Calculated properties

formula & space group & case & functional & E_surf of the energetically most favourable (100) termination [J/m^2] \\
\hline
LaRh3PtB & P6/mmm & face: (1 0 0) & r²SCAN & 1.42 \\